Ti₆In₂N (Fm3̄m, cubic) by WC → formation energy from the elements -0.6 eV atom⁻¹
Zn2HfSnO6 (R3) by r2SCAN-L → formation energy from the elements -2.2 eV atom⁻¹
RbSrH2F (P4/mmm) by HSE06 → formation energy from the elements -1.4 eV atom⁻¹
BeNaAgSiSe₄ (I4̄, tetragonal) by r2SCAN+D4 (remark: doubtful: it includes the strain energy of another functional's geometry) → formation energy from the elements -0.7 eV atom⁻¹